ZrRuFeSn (F4̄3m), ε = +2.4% along [110], all other strain components zero by MACE-MPA-0 (machine-learned potential) => energy relative to the unstrained cell 8.194 meV/atom, uniaxial stress, positive in tension 6.500 GPa
InGaB₂N₄ (I4̄2m), ε_biax = +1.6% in the (110) plane, all other strains zero by DFT-PBEsol => energy relative to the unstrained cell 8.342 meV/atom, mean in-plane stress, positive in tension 9.148 GPa
fluorite CdF2 (Fm-3m), -0.75% uniaxial strain along [111] by DFT-PBEsol => energy relative to the unstrained cell 0.154 meV/atom, uniaxial stress, positive in tension -0.450 GPa
MgCdSe2 (P-4m2), -1.5% biaxial strain in the (100) plane by DFT (LDA) => energy relative to the unstrained cell 3.040 meV/atom, mean in-plane stress, positive in tension -1.144 GPa
B2NP (P3m1), +2% biaxial strain in the (10-10) plane by N12 => energy relative to the unstrained cell 11.60 meV/atom, mean in-plane stress, positive in tension 10.89 GPa
orthorhombic NiGe (Pnma), +3% uniaxial strain along [010] by SevenNet-0 (machine-learned potential) => energy relative to the unstrained cell 1.801 meV/atom, uniaxial stress, positive in tension 1.522 GPa
10H-SiC (P3m1), biaxial ε∥ = -0.5%, (101̄0) plane by PET-OMat-S (machine-learned potential) => energy relative to the unstrained cell 0.876 meV/atom, mean in-plane stress, positive in tension -2.713 GPa
InGaBAlP4 (Pm), -1.2% uniaxial strain along [001] by MACE-MPA-0 (machine-learned potential) => energy relative to the unstrained cell 1.027 meV/atom, uniaxial stress, positive in tension -1.385 GPa
zincblende CdS (F4̄3m), -2% [001] uniaxial strain by DFT-PBEsol => energy relative to the unstrained cell 0.825 meV/atom, uniaxial stress, positive in tension -0.520 GPa
open-framework Si (Si24) (Cmcm), biaxial ε∥ = +0.5%, (010) plane by DFT-PBEsol => energy relative to the unstrained cell 0.534 meV/atom, mean in-plane stress, positive in tension 0.837 GPa
B3 MgSe, ε_biax = +3% in the (001) plane, all other strains zero by DFT-PBEsol => energy relative to the unstrained cell 13.94 meV/atom, mean in-plane stress, positive in tension 2.683 GPa
AlSb (F4̄3m), -1% [111] uniaxial strain by PET-OMat-S (machine-learned potential) => energy relative to the unstrained cell 0.832 meV/atom, uniaxial stress, positive in tension -0.878 GPa